First-principles data

At the r2SCAN with HSE06 band edges level, the Va$_\text{B}$ defect in MgSi$_2$B$_{12}$ (space group Pnma) (Wyckoff site 4c, atomic coordinates 0.35, 0.25, 0.35) shows a unpaired electrons (charge +1) of 0.00, a unpaired electrons (charge 0) of 1, a unpaired electrons (charge -1) of 2 and a unpaired electrons (charge -2) of 1.
At the hybrid DFT (HSE06) level, C on O's site in Ca3WO6 (space group R-3) (site 18f at 0.03 0.19 0.4) (remark: further charges may be stable) shows a transition level above valence band (0/-2) of 3.55 eV and a transition level below conduction band (0/-2) of 1.33 eV.
According to DFT (r2SCAN), the (211) face of TaW$_7$ (space group Im$\bar{3}$m) (outermost layer a half-occupied layer of W, subsurface TaW$_3$) has a tensile surface stress averaged over directions of 3.6 N/m.
At the r2SCAN+rVV10 level, C$_{18}$H$_{18}$ClFeN (space group P$\bar{1}$) shows a nearest neighbours (H–C) of 1.08 Å, a nearest neighbours (N–C) of 1.37 Å, a nearest neighbours (C–C) of 1.38 Å, a nearest neighbours (C–Cl) of 1.75 Å and a nearest neighbours (Fe–C) of 2.02 Å.
According to r2SCAN+rVV10 with HSE06 band edges, the Hf$_\text{La}$ defect in NaCl-type LaP (under the most favorable growth conditions for the defect) has a formation energy with Fermi level in mid gap of 0.31 eV.
According to hybrid DFT (HSE06), the Mg$_\text{Dy}$ defect in RbDyO$_2$ (space group R$\bar{3}$m) (remark: 4f levels left out) has a transition level above valence band (+1/-1) of 0.93 eV and a transition level below conduction band (+1/-1) of 4.14 eV.
According to r2SCAN+rVV10 with HSE06 band edges, the N$_\text{O}$ defect in WO$_2$Cl$_2$ (space group Pmc2$_1$) (crystallographic site 2a located at 0, 0.49, 0.48) (remark: further charges may be stable) has a unpaired electrons (charge +3) of 0.00, a unpaired electrons (charge +2) of 1, a unpaired electrons (charge 0) of 1 and a unpaired electrons (charge -1) of 0.00.
At the hybrid DFT (HSE06) level, the (103) face of Cu$_2$BeGeTe$_4$ (space group I$\bar{4}$) (outermost layer Te, subsurface Cu, Te and Ge, from the bulk band edges) shows an electron affinity of 4.6 eV.